r²SCAN predicts that LaScPt2Zn (I-4m2) has a G of 17.6 GPa, an elastic modulus (E) of 50.1 GPa, a Poisson ratio of 0.42, a ρ_calc of 10.2 g/cc, a B of 108 GPa and a universal anisotropy index A^U of 2.1.